amorphous HfO2 with 6.7 F atoms/nm², Br atom (bonded to Hf of the surface) of reacted HBr (split into Br (on Hf) and H (on O)), 0.84 nm⁻² coverage
functional: PBEsol ΔSCF on r²SCAN+rVV10 geometries
remark: not checked against measurements; one small patch, and a learned potential made the glass; the surface is metastable, as it has a lower form; other products may be lower
Br 3d5/2 core-electron binding energy shift (ΔCEBE) relative to Br bound to H in an isolated HBr molecule: -3.72 eV

low-cristobalite SiO2 (101) facet terminated by single silanols at 4.9/nm², Br atom (bonded to Ga; accepting an H bond from O; one of 3 alike) of intact adsorbed GaBr3, 0.61 nm⁻² coverage
functional: PBEsol ΔSCF on r²SCAN+rVV10 geometries
remark: not checked against measurements
Br 3d5/2 core-electron binding energy shift (ΔCEBE) relative to Br bound to Ga in an isolated GaBr3 molecule: -1.16 eV

AlN(0001), with OH on three in four of the top Al atoms and H2O on the rest, Br atom (no bond to the surface; accepting 3 H bonds from O) of reacted HBr (split into Br (with no bond to the surface) and H (on O)), coverage 1.00 per nm²
functional: HSE06 ΔSCF on r²SCAN+rVV10 geometries
remark: not checked against measurements; the slab has an unscreened polarization field; the surface is metastable, as it has a lower form; other products may be lower
Br 3d5/2 core-electron binding energy shift (ΔCEBE) relative to Br bound to H in an isolated HBr molecule: -4.68 eV